DFT results

* Si13C [Imm2], neutral Si vacancy (site 1 of 7), 28-atom cell, C-rich: PET-OMat-S (machine-learned potential) formation energy E<sub>f</sub> 2.25 eV
* MgCdZnSe3 [Cm], neutral Se vacancy (next to 1 Cd, 1 Mg and 2 Zn), 36-atom cell, from the pure elements: HSE06 (remark: doubtful: it includes the strain energy of another functional's geometry) formation energy E<sub>f</sub> 3.51 eV
* Pb<sub>2</sub>MgSe<sub>3</sub> [P-3m1], neutral missing selenium atom (v<sub>Se</sub>) (site 3 of 4), 48-atom cell, from the pure elements: r2SCAN formation energy E<sub>f</sub> 2.30 eV
* Zn<sub>2</sub>Cd<sub>4</sub>Se<sub>5</sub>Te [Cm], neutral missing zinc atom (v<sub>Zn</sub>) (next to 2 Se and 2 Te), 36-atom cell, from the pure elements: AM05 (remark: doubtful: it includes the strain energy of another functional's geometry) formation energy E<sub>f</sub> 2.51 eV